Task: estimate the DFT-r2SCAN result for monoclinic Ga3Al2N3As2 [Cm].
Answer: average of the 4 shortest interatomic distances from the As site 2.365 Å

Q: What does DFT-PBEsol give for monoclinic Ga3Al2N4As [Cm]?
A: The average of the 4 shortest interatomic distances from the As site is 2.335 Å.

Q: What does DFT-PBEsol give for Fe2As2O7 [P21/c]?
A: The average of the 4 shortest interatomic distances from the As site is 1.736 Å.

Q: What does DFT-HSE06 give for monoclinic BaSiAs2O8 [C2/m]?
A: The average of the 4 shortest interatomic distances from the As site is 1.688 Å.

Task: estimate the DFT-r2SCAN result for monoclinic ordered In0.25Al0.125Ga0.625P0.75As0.25 [Pm].
Answer: average of the 4 shortest interatomic distances from the As site 2.444 Å

Q: What does DFT-r2SCAN give for monoclinic La3AsOS2 [C2/m]?
A: The average of the 4 shortest interatomic distances from the As site is 2.959 Å.

Task: estimate the DFT-PBEsol result for B6As5Sb [Cm].
Answer: average of the 4 shortest interatomic distances from the As site 2.086 Å

Task: estimate the DFT-r2SCAN result for monoclinic Ga4Al2N5As [Cm].
Answer: average of the 4 shortest interatomic distances from the As site 2.272 Å

Q: What does DFT-r2SCAN give for monoclinic Ag2As2S7 [C2/m]?
A: The average of the 4 shortest interatomic distances from the As site is 2.194 Å.

Q: What does DFT-PBEsol give for monoclinic AsSbSeTe2 [C2]?
A: The average of the 4 shortest interatomic distances from the As site is 2.770 Å.